Simulation summary

1. B₄S₇Sr (space group Pmn2₁): r2SCAN powder SHG coefficient 7.86 pm/V, maximum SHG coefficient d for parallel pump and harmonic polarizations 17.1 pm/V, Miller δ 0.066 pm/V
2. Ca₃P₄Sr₂ (space group P2₁/c), p-type carriers: HSE06 with spin–orbit coupling maximum S²σ/τ at 300 K 16 ×10¹⁰ W/(m K² s), maximum S²σ/τ at 600 K 33 ×10¹⁰ W/(m K² s), maximum S²σ/τ at 900 K 39 ×10¹⁰ W/(m K² s)
3. Bi₃S₆Sc (space group R3̄), p-type carriers: HSE06 with spin–orbit coupling Seebeck coefficient S at T = 600 K and doping concentration 1e+18 cm⁻³ 736 uV/K, Seebeck coefficient S at T = 600 K and doping concentration 1e+19 cm⁻³ 538 uV/K, Seebeck coefficient S at T = 600 K and doping concentration 1e+20 cm⁻³ 339 uV/K, Seebeck coefficient S at T = 600 K and doping concentration 1e+21 cm⁻³ 143 uV/K
4. chromium trioxide (CrO₃) (space group Ama2): r2SCAN and r2SCAN+rVV10 max. EO coefficient r_ij 3.16 pm/V, largest product of the cubed refractive index and the Pockels coefficient 27.5 pm/V, maximum electro-optic figure of merit n³r/ε (ε along the field) 3.18 pm/V
5. CaMg₂N₄W (space group Pmn2₁): r2SCAN (remark: signs depend on the cell's orientation) r13^el -0.85 pm/V, r51^el -0.84 pm/V, r33^el 0.53 pm/V, r42^el -0.54 pm/V, r23^el -0.57 pm/V
6. Ho₃O₆Sc (space group R3̄): r2SCAN average volume per atom 13.8 Å³/atom
7. Cu₂HgS₃SnTe (space group Cm), p-type carriers: r2SCAN with spin–orbit coupling (remark: The undoped crystal's own electrons and holes change the coefficient by 10 μV/K or more up to 10¹⁹ per cm³ at 300 K, up to 10²⁰ at 600 K and up to 10²⁰ at 900 K, and the second set's often at heavier doping and lower temperature too. Those values, of which some even have their sign reversed, hang on the gap, and on giving electrons and holes the same relaxation time. r2SCAN usually makes a gap too narrow. HSE06 gives these bands a gap of 0.51 eV) maximum PF/τ at 300 K with a Seebeck coefficient of at least 100 μV/K in magnitude 12 ×10¹⁰ W/(m K² s)
8. BaO₇Te₃ (space group P2₁/c): r2SCAN lattice vibrational free energy at 50 K 58 meV atom⁻¹, lattice vibrational free energy at 100 K 54 meV atom⁻¹, lattice vibrational free energy at 200 K 40 meV atom⁻¹, lattice vibrational free energy at 298 K 18 meV atom⁻¹, lattice vibrational free energy at 600 K -88 meV atom⁻¹, lattice vibrational free energy at 1000 K -284 meV atom⁻¹
9. alpha-Ta2C (space group P-3m1), at 600 K: r2SCAN Λ_median of heat-carrying phonons 140 nm, median group speed of heat-conducting phonon modes 2.1 km/s, median τ_ph (heat carriers) 46 ps
10. chalcopyrite BCuSe₂: r2SCAN mean onsite force constant of the copper atoms 81 N/m, mean onsite force constant of the boron atoms 181 N/m, mean onsite force constant of the selenium atoms 201 N/m
11. Ag₃F₇Ge (space group Cm): r2SCAN with spin–orbit coupling (remark: The undoped crystal's own electrons and holes change the coefficient by 10 μV/K or more up to 10¹⁹ per cm³ at 900 K, and the second set's often at heavier doping and lower temperature too. Those values hang on the gap, and on giving electrons and holes the same relaxation time. r2SCAN usually makes a gap too narrow. HSE06 gives these bands a gap of 2.51 eV; The holes are so heavy that they may hop rather than move in bands, which the calculation assumes) 900 K intrinsic carrier concentration 2e+17 per cm³
12. CsFe2S3 (space group Cmcm), at 300 K: r2SCAN+rVV10 κ_L along a in a single 100 nm grain 0.76 W/m·K, intragrain lattice thermal conductivity along b for a grain size of 100 nm 0.52 W/m·K, lattice thermal conductivity along the c axis within a single 100 nm grain 4.0 W/m·K
13. Na₃NpO₄ (space group Fmmm): r2SCAN and HSE06 optical permittivity ε_opt 3.28, index of refraction 1.81, optical anisotropy Δn 0.116, sub-gap reflectivity R 0.083, electronic polarisability 10.9 Å³ per formula unit, highest infrared-active longitudinal optical mode frequency 733 1/cm
14. BaSr2RhO5 (space group Immm): r2SCAN rms vibrational amplitude of Ba in the a direction at 298 K 0.102 Å, RMS atomic displacement (Ba, b axis, 298 K) 0.090 Å, root-mean-square displacement of barium along the c axis at 298 K 0.086 Å, rms vibrational amplitude of Sr in the a direction at 298 K 0.075 Å, RMS atomic displacement (Sr, b axis, 298 K) 0.073 Å, root-mean-square displacement of strontium along the c axis at 298 K 0.067 Å
15. Ag₃LiO₂ (space group Ibam), p-type carriers: r2SCAN with spin–orbit coupling (remark: The undoped crystal's own electrons and holes change the coefficient by 10 μV/K or more up to 10¹⁸ per cm³ at 900 K, and the second set's often at heavier doping and lower temperature too. Those values hang on the gap, and on giving electrons and holes the same relaxation time. r2SCAN usually makes a gap too narrow. HSE06 gives these bands a gap of 1.83 eV) maximum PF/τ at 300 K with a Seebeck coefficient of at least 100 μV/K in magnitude 6.2 ×10¹⁰ W/(m K² s)
16. CaO₆Ru₂ (space group Pnma): HSE06 optical permittivity ε_opt 9.90, index of refraction 3.15, optical anisotropy Δn 0.452, sub-gap reflectivity R 0.268, electronic polarisability 18.6 Å³ per formula unit
17. O₄PrSb (space group P2₁/c), absolute temperature 600 K: r2SCAN lattice thermal conductivity (κ_l) along [100] 1.4 W/m·K, phonon thermal conductivity along b 2.3 W/m·K, phonon thermal conductivity parallel to c 2.7 W/m·K
18. Ca2N (space group R-3m): r2SCAN relative increase in electrical resistivity with temperature at 300 K 0.41 % per K, specific electrical resistance at 77 K 0.89 μΩ cm, lowest 8 nm nanowire resistivity among the three axes at 300 K 26 μΩ cm, 300 K current-weighted mean free path of conduction electrons 34 nm, Drude relaxation time at 300 K 63 fs, electronic contribution to the thermal conductivity at 300 K (Wiedemann–Franz law) 74 W/m·K
19. Ru₄Si₃ (space group Pnma), absolute temperature 300 K: r2SCAN 50% thermal conductivity accumulation frequency 73 1/cm, 90% thermal conductivity accumulation frequency 182 1/cm
20. CaO₄Pd₃ (space group Pm3̄n), conduction-band electrons: r2SCAN with spin–orbit coupling (remark: The undoped crystal's own electrons and holes change the coefficient by 10 μV/K or more up to 10²⁰ per cm³ at 300 K, up to 10²¹ at 600 K and up to 10²¹ at 900 K, and the second set's often at heavier doping and lower temperature too. Those values, of which some even have their sign reversed, hang on the overlap, and on giving electrons and holes the same relaxation time. r2SCAN can close a real gap) Seebeck coefficient S at T = 600 K and doping concentration 1e+18 cm⁻³ 19 uV/K, Seebeck coefficient S at T = 600 K and doping concentration 1e+19 cm⁻³ 18 uV/K, Seebeck coefficient S at T = 600 K and doping concentration 1e+20 cm⁻³ 6 uV/K, Seebeck coefficient S at T = 600 K and doping concentration 1e+21 cm⁻³ -55 uV/K
21. Ge₂Ir₂Sr (space group I4/mmm): r2SCAN root-mean-square displacement of strontium along the c axis at 298 K 0.082 Å, rms displacement of Sr perpendicular to c at 298 K 0.082 Å, root-mean-square displacement of iridium along the c axis at 298 K 0.078 Å, rms displacement of Ir perpendicular to c at 298 K 0.061 Å, root-mean-square displacement of germanium along the c axis at 298 K 0.080 Å, rms displacement of Ge perpendicular to c at 298 K 0.068 Å
22. Ba₂CuP₂Pd (space group P6̄m2): r2SCAN median phonon energy weighted by contribution to the resistivity at 77 K 11 meV
23. Mn₃Ni (space group P6₃/mmc): r2SCAN maximum phonon frequency 302 1/cm, arithmetic mean of the phonon frequencies 186 1/cm, Debye temperature from the mean phonon frequency 356 K, widest phononic band gap 0 1/cm, E_ZPE 34.5 meV atom⁻¹, c_v at 298 K 0.416 kJ/(kg K)
24. Hg₂MgS₃ (space group Imm2): HSE06 with spin–orbit coupling undoped electrical conductivity over relaxation time along the a axis at 900 K 0.00056 ×10¹⁸ per Ω m s, intrinsic electrical conductivity in the b direction divided by the relaxation time at 900 K 0.00039 ×10¹⁸ per Ω m s, c-axis electrical conductivity per relaxation time σ/τ of the undoped material at 900 K 0.00042 ×10¹⁸ per Ω m s
25. FeGaMn₂O₆ (space group P1): r2SCAN+U and HSE06 highest infrared-active longitudinal optical mode frequency 727 1/cm
26. ordered Cd₀.₅Zn₀.₅Se (space group R3m): r2SCAN+rVV10 enthalpy of formation -0.75 eV per atom
27. Ca₃La₄O₉ (space group R3): r2SCAN (remark: signs depend on the cell's orientation) NLO coefficient d11 -3.58 pm/V, NLO coefficient d33 0.66 pm/V, NLO coefficient d22 -0.27 pm/V, NLO coefficient d31 -0.26 pm/V
28. LaO₂TeY (space group I4mm): r2SCAN with spin–orbit coupling intrinsic S_aa(900 K) 760 uV/K, intrinsic S_cc(900 K) 1055 uV/K
29. Zr3O3N2 (space group Cm), at 300 K: r2SCAN lattice contribution to the thermal conductivity 13 W/m·K, monoisotopic lattice thermal conductivity 14 W/m·K, κ_L at 100 nm grain size 7.2 W/m·K, thermal diffusivity α (lattice only) 6.2 mm²/s, volumetric heat capacity at constant volume 2.18 MJ/(m³ K), heat-capacity-weighted anharmonic linewidth-to-frequency ratio in percent 1.7
30. Cu₂F₈Sr (space group I422): r2SCAN n_o 1.546, index of refraction for c-polarized light 1.615
31. Au₂F₈Sr (space group I422): r2SCAN mean onsite force constant of the strontium atoms 112 N/m, mean onsite force constant of the gold atoms 578 N/m, mean onsite force constant of the fluorine atoms 145 N/m
32. LiCoPO4 (space group C2/c), at 600 K: r2SCAN+U frequency ω at which the normalized cumulative κ_L of 100 nm grains reaches 50% 102 1/cm, frequency ω at which the normalized cumulative κ_L of 100 nm grains reaches 90% 310 1/cm